{"formula": "Mo3InTe3 (molybdenum indium telluride)", "sg": "P6_3/m", "xc": "PET-OMAD-S (machine-learned potential)", "softest optical mode frequency at q = 0 (negative if unstable) [cm^-1]": 36.18}
{"formula": "Nb3VSe8", "sg": "P3m1", "xc": "DFT-LDA", "average DOS within approximately ±0.4 eV of the Fermi level [states/eV per atom]": 0.689, "spin polarization ratio near the Fermi energy [%]": -5.33, "largest local spin magnetic moment μ_spin [Bohr magnetons]": 0.655}